Computed values

EuCuBi [P63/mmc]
functional: r²SCAN+rVV10
mean Bader charge (Eu): 1.31 e
mean Bader charge (Cu): -0.28 e
mean Bader charge (Bi): -1.03 e

BaCm2F8 [C2/m]
functional: r²SCAN
mean Bader charge (Ba): 1.76 e
mean Bader charge (Cm): 2.34 e
mean Bader charge (F): -0.80 e